Calculated properties

NaBiCl4, sheet, +4% biaxial strain in its plane by HSE06@PBE => ionization potential 8.11 eV